Computed values

compound  space group  method  K0 [GPa]
triclinic SnWTe4  P1, No. 1  r2SCAN+rVV10  35